DFT results

With DFT (PBEsol), we obtain for ordered HgTe0.5S0.5 (#1) (uniaxial ε_[100] = +3.6%, ε_⊥ = 0) an E_strain of 3.092 meV per atom and a uniaxial stress (tension positive) of 1.007 GPa. With PET-OMAD-S (machine-learned potential), we obtain for Mo6SnPb (Pm-3) (+1.5% biaxial strain in the (001) plane) an E_strain of 10.25 meV per atom and an average in-plane stress (σ_xx + σ_yy)/2 (tensile > 0) of 6.427 GPa. With MEAM (force field), we obtain for 3C-silicon carbide (#216) (+1% isotropic strain within the (111) plane) an E_strain of 2.900 meV per atom and an average in-plane stress (σ_xx + σ_yy)/2 (tensile > 0) of 4.438 GPa. With PET-OMAD-S (machine-learned potential), we obtain for NbV5 (#65) (-1% isotropic strain within the (001) plane) an E_strain of 1.736 meV per atom and an average in-plane stress (σ_xx + σ_yy)/2 (tensile > 0) of -2.057 GPa. With PET-MAD-S 1.6 (machine-learned potential), we obtain for Al2CuMo (#123) (-1.2% isotropic strain within the (100) plane) an E_strain of 2.808 meV per atom and an average in-plane stress (σ_xx + σ_yy)/2 (tensile > 0) of -2.957 GPa. With DFT (PBEsol), we obtain for TlSe-type thallium indium ditelluride (-3% biaxial strain parallel to (100), zero out-of-plane strain) an E_strain of 14.07 meV per atom and an average in-plane stress (σ_xx + σ_yy)/2 (tensile > 0) of -2.523 GPa. Calculations on Nb4Rh5V (#123) (+1.5% biaxial strain parallel to (001), zero out-of-plane strain) with PET-OMat-S (machine-learned potential) yield an E_strain of 9.069 meV per atom and an average in-plane stress (σ_xx + σ_yy)/2 (tensile > 0) of 6.042 GPa. With DFT (PBEsol), we obtain for Ba3NbO9SrTa (#156) (+2% isotropic strain within the (0001) plane) an E_strain of 6.462 meV per atom and an average in-plane stress (σ_xx + σ_yy)/2 (tensile > 0) of 3.381 GPa. Calculations on arsenic trioxide (As2O3) (#160) (-2% [1-100] uniaxial strain) with rev-vdW-DF2 (remark: doubtful: it relaxed to a cell whose proportions differ from the given one's by over 8%) yield an E_strain of 2.689 meV per atom and a uniaxial stress (tension positive) of -2.246 GPa. With Stillinger-Weber (force field), we obtain for ordered Hg0.5Zn0.5Se (#8) (-0.75% [11-20] uniaxial strain) an E_strain of 0.330 meV per atom and a uniaxial stress (tension positive) of -0.540 GPa. Calculations on Li2RhGa (F-43m) (+2.4% biaxial strain in the (001) plane) with rev-vdW-DF2 (remark: doubtful) yield an E_strain of 4.644 meV per atom. Calculations on chromium titanium aluminum carbide (TiCr2AlC2) (#194) (+1% [0001] uniaxial strain) with MACE-MPA-0 (machine-learned potential) yield an E_strain of 0.787 meV per atom and a uniaxial stress (tension positive) of 2.375 GPa.